DFT results

Formula  Functional  Remark  Result
P63/mmc Cr2AlC(10-10) on F-43m AlSb(110)  r2SCAN+rVV10  this method failed a lab check: work of separation  work of separation (WoS) 1.25 J/m^2
Ti2N on ZnO(10-10)  r²SCAN  -  specific interfacial energy -1.80 J/m^2
Ca0.5Ba0.5ZrO3/BiYO3 heterostructure, pseudomorphic on Ca0.5Ba0.5ZrO3(001)  a dielectric-dependent hybrid+SOC  this method failed a lab check: barrier for electrons  ΔE_c (BiYO3 relative to Ca0.5Ba0.5ZrO3) -0.455 eV
Hf5Ge3 deposited on 4H-SiC(0001)  r²SCAN  -  specific interfacial energy 1.85 J/m^2
NiSi on Si(001), with segregated Mo  r²SCAN  -  specific interfacial energy 1.27 J/m^2
Bi(01-12)/AgInO2(01-12) interface  r2SCAN+rVV10 with HSE06 band edges  this method failed a lab check: a barrier's change between two metals on one substrate  n-type Schottky barrier height -0.10 eV; p-type Schottky barrier height 1.72 eV
CrB(021) on top of HfSiO4(110)  r2SCAN+rVV10  this method failed a lab check: work of separation  work of separation (WoS) 2.16 J/m^2
TiSi2 on ZnTe(001)  r²SCAN  -  specific interfacial energy 1.26 J/m^2